Calculated properties

When H2O adsorbed on a full inhibitor layer of bis(dimethylamino)dimethylsilane (bound by SiMe2(NMe2)2 → SiC6H17N2* + ½ H2; 1.9 per nm²) on bare Ru(0001) (1.57 nm² cell) is calculated with rev-vdW-DF2//r2SCAN+rVV10 (remark: r2SCAN+rVV10 missed its lab check on layers' densities and losses; the reference surface relaxed to a lower form), the molecular adsorption energy (negative if bound) is -0.33 eV.

When tricarbonyl(trimethylenemethane)ruthenium adsorbed on a full inhibitor layer of hexanethiol (bound by HexSH → C6H13S* + ½ H2; 6.1 per nm²), less one molecule per cell, on bare Cu(111) (1.48 nm² cell) is calculated with rev-vdW-DF2//r2SCAN+rVV10 (remark: not checked against measurements), the molecular adsorption energy (negative if bound) is -0.49 eV.

When tetrakis(dimethylamido)hafnium adsorbed on a full inhibitor layer of ethanol (bound by EtOH + OH* → C2H5O* + H2O; 5.9 per nm²), less one molecule per cell, on amorphous HfO2 with 6.7 OH per nm² (1.19 nm² cell) is calculated with rev-vdW-DF2//r2SCAN+rVV10 (remark: not checked against measurements; one patch of a glass that a learned potential made), the molecular adsorption energy (negative if bound) is -0.70 eV.

When MoO2Cl2 adsorbed on a full inhibitor layer of butyl(dimethylamino)dimethylsilane (bound by SiMe2(nBu)(NMe2) + H* → SiC6H15* + C2H7N; 2.7 per nm²), less one molecule per cell, on a-Al2O3 (7.2 OH/nm²) (simulation cell cross-section 1.11 nm²) is calculated with optB88-vdW//r2SCAN+rVV10 (remark: not checked against measurements; includes a rearrangement of the surface; one patch of a glass that a learned potential made; the reference layer relaxed to a lower form; the slab has a lower form), the molecular adsorption energy (negative if bound) is -0.98 eV.

When HfCl4 adsorbed on a full inhibitor layer of (dimethylamino)trimethylsilane (bound by SiMe3(NMe2) + H* → SiC3H9* + C2H7N; 2.8 per nm²), less one molecule per cell, on a-SiO2 (4.1 OH/nm²) (simulation cell cross-section 1.45 nm²) is calculated with rev-vdW-DF2//r2SCAN+rVV10 (remark: not checked against measurements; one patch of a glass that a learned potential made; the slab has a lower form), the molecular adsorption energy (negative if bound) is -0.67 eV.

We ran r2SCAN+rVV10 on H2 adsorbed on a full inhibitor layer of butanethiol (bound by BuSH + OH* → C4H9S* + H2O; 2.7 per nm²) on a-TiO2 (4.1 OH/nm²) (simulation cell cross-section 1.46 nm²) (remark: this method missed its lab check on layers' densities and losses; one patch of a glass that a learned potential made) and found that its molecular adsorption energy (negative if bound) is -0.10 eV.

When HfCl4 adsorbed on a full inhibitor layer of acetylacetone (enol) (bound by Hacac → C5H7O2* + ½ H2; 2.7 per nm²) on clean Co(0001) surface (simulation cell cross-section 1.47 nm²) is calculated with rev-vdW-DF2//r2SCAN+rVV10 (remark: not checked against measurements), the molecular adsorption energy (negative if bound) is -0.33 eV.

We ran ωB97M-V//r2SCAN+rVV10 on chlorotrimethylsilane adsorbed on amorphous Si3N4 with 4.3 NH2 and 4.3 NH per 100 Å² of surface (simulation cell cross-section 1.16 nm²) (remark: not checked against measurements; one patch of a glass that a learned potential made; the slab has a lower form) and found that its molecular adsorption energy (negative if bound) is -0.61 eV.

We ran RPBE//r2SCAN+rVV10 on H2O adsorbed on a full inhibitor layer of acetic acid (bound by AcOH → C2H3O2* + ½ H2; 7.4 per nm²) on clean W(110) surface (simulation cell cross-section 1.48 nm²) (remark: r2SCAN+rVV10 missed its lab check on layers' densities and losses) and found that its molecular adsorption energy (negative if bound) is 0.53 eV.

When MoCl5 adsorbed on a full inhibitor layer of ethanol (bound by EtOH → C2H5O* + ½ H2; 5.9 per nm²) on clean Mo(110) surface (simulation cell cross-section 1.54 nm²) is calculated with optB88-vdW//r2SCAN+rVV10 (remark: not checked against measurements; the adsorbed precursor is ionized, so this holds only at about one per cell), the molecular adsorption energy (negative if bound) is -2.40 eV.

We ran rev-vdW-DF2//r2SCAN+rVV10 on Mo(C6H6)2 adsorbed on Cu2O(100) with 5.6 bridging OH per nm² (a model of copper's native oxide) (1.43 nm² cell) (remark: not checked against measurements; a structure isn't fully relaxed) and found that its molecular adsorption energy (negative if bound) is -0.72 eV.

We ran r2SCAN+rVV10 on HfCl4 adsorbed on a full inhibitor layer of (dimethylamino)trimethylsilane (bound by SiMe3(NMe2) + H* → SiC3H9* + C2H7N; 3.0 per nm²), less one molecule per cell, on hydroxylated m-ZrO2(-111) surface (4.5 bridging OH/nm²) (simulation cell cross-section 1.33 nm²) (remark: not checked against measurements; includes a rearrangement of the surface) and found that its molecular adsorption energy (negative if bound) is -2.27 eV.

We ran rev-vdW-DF2//r2SCAN+rVV10 on RuO4 adsorbed on a full inhibitor layer of pivalic acid (bound by tBuCOOH → C5H9O2* + ½ H2; 3.9 per nm²), less one molecule per cell, on clean (100) surface of TiN (simulation cell cross-section 1.78 nm²) (remark: not checked against measurements; its electronic state is in doubt) and found that its molecular adsorption energy (negative if bound) is -3.55 eV.

We ran HSE06-D3(BJ)//r2SCAN+rVV10 on (cyclopentadienyl)tris(dimethylamido)hafnium adsorbed on Si(100)-(2×1), with one H on each dimer atom (1.18 nm² cell) (remark: not checked against measurements) and found that its molecular adsorption energy (negative if bound) is -0.81 eV.

We ran optB88-vdW//r2SCAN+rVV10 on trichloro(cyclopentadienyl)hafnium adsorbed on bare C54-TiSi2(001) slab (simulation cell cross-section 1.57 nm²) (remark: not checked against measurements; includes a rearrangement of the surface; the slab has a lower form) and found that its molecular adsorption energy (negative if bound) is -2.86 eV.